DFT results

HSE06 run on WRuGe2 (space group Fm-3m), point defect V_{Ru}^0, 32-atom host supercell finished: density of states within about 0.4 eV of the Fermi level = 0.813 states/eV per atom
r²SCAN run on ZrTiTa2Si8 (space group Pmm2) finished: density of states within about 0.4 eV of the Fermi level = 0.373 states/eV per atom
PBEsol run on ordered Hf0.5Ti0.5Ge0.25Si1.75 (space group C2), point defect V_{Si}^0 (next to 3 Hf, 5 Si and 2 Ti), 24-atom host supercell finished: density of states within about 0.4 eV of the Fermi level = 0.468 states/eV per atom
PBEsol run on ZrPd9Sb2 (space group P4/mmm), neutral Pd vacancy (site 4 of 4), 24-atom cell finished: density of states within about 0.4 eV of the Fermi level = 0.489 states/eV per atom
PBEsol run on ordered W0.5Mo0.5Ru2Ir (space group Amm2), point defect V_{Mo}^0, 32-atom host supercell finished: density of states within about 0.4 eV of the Fermi level = 0.851 states/eV per atom
WC run on Rh3Sn (space group Pm-3m) finished: density of states within about 0.4 eV of the Fermi level = 1.107 states/eV per atom
r2SCAN+SOC run on Zr3AlC2 MAX phase, point defect Au_{Zr} (6-fold site), 1-in-24 replacement finished: density of states within about 0.4 eV of the Fermi level = 0.335 states/eV per atom
GAM run on VMnRuZn (space group F-43m), Pd substituting for Ru, 1 in 8 (remark: doubtful) finished: density of states within about 0.4 eV of the Fermi level = 0.698 states/eV per atom, spin polarisation near the Fermi level = -41.95 %, net spin moment of the cell = 15.52 μB, largest spin moment on one atom = 3.122 μB
PBEsol run on MgPd7As2Te2 (space group I4/mmm), point defect Te_{Pd}^0 (6-fold site), 24-atom host supercell finished: density of states within about 0.4 eV of the Fermi level = 0.390 states/eV per atom
HISS run on RhPt2Cu8 (space group C2/m), point defect C_{i}^0, 33-atom host supercell finished: density of states within about 0.4 eV of the Fermi level = 0.259 states/eV per atom
r2SCAN+SOC run on IrRh2Al8 (space group P1) finished: density of states within about 0.4 eV of the Fermi level = 0.316 states/eV per atom
LDA run on ordered WVS2.5Te1.5 (space group P3m1), point defect Cu_{i}^0, 36-atom host supercell finished: density of states within about 0.4 eV of the Fermi level = 0.481 states/eV per atom, spin polarisation near the Fermi level = -8.92 %, net spin moment of the cell = 2.551 μB, largest spin moment on one atom = 0.407 μB